Simulation summary

formula & space group & theory & result \\
\hline
Mn2TiO6 & C2/m & r2SCAN+U & density 4.58 g/cm³; energy above competing phases 14 meV/atom \\
trigonal Ta$_2$Nb$_2$V$_7$Ge & P$\bar{3}$m1, No. 164 & r2SCAN meta-GGA & density 9.02 g/cm³; energy above competing phases 36 meV/atom; cohesive energy 5.63 eV/atom; states at Fermi level 0.88 per eV per atom \\
AgAsSe2 & R-3 & r2SCAN+rVV10 & density 5.93 g/cm³; energy above competing phases -5 meV/atom; cohesive energy 3.05 eV/atom \\
ReB3 & P63/mmc & r2SCAN meta-GGA & density 10.17 g/cm³; energy above competing phases 311 meV/atom; cohesive energy 6.50 eV/atom; states at Fermi level 0.50 per eV per atom \\